First-principles data

compound & method & remark & desorption rate constant at 200 °C, log10(k/s⁻¹) & desorption rate constant at 300 °C, log10(k/s⁻¹) & desorption rate constant at 400 °C, log10(k/s⁻¹) \\
\hline
AlH$_3$(N(CH$_3$)$_3$)* on Mo(110) & detailed balance with unit sticking on optB88-vdW//rev-vdW-DF2 & the same calculation in rev-vdW-DF2 missed its lab check on binding energies; some starts fell apart, so it may be short-lived & -18.3 & -12.1 & -7.8 \\
CH$_3$CH$_2$CH$_3$ adsorbed on the Ru (0001) facet & detailed balance with unit sticking on rev-vdW-DF2 & this method missed its lab check on binding energies & 11.1 & 11.7 & 12.1 \\
Br atom adsorbed on the Si-terminated NbSi$_2$(10$\bar{1}$2) surface & detailed balance with unit sticking on r2SCAN+rVV10//rev-vdW-DF2 & the same calculation in rev-vdW-DF2 missed its lab check on binding energies & -21.2 & -15.1 & -10.7 \\
RhCl₃* on Rh(111) & detailed balance with unit sticking on optB88-vdW//rev-vdW-DF2 & the same calculation in rev-vdW-DF2 missed its lab check on binding energies; some starts fell apart, so it may be short-lived & -33.6 & -24.7 & -18.5 \\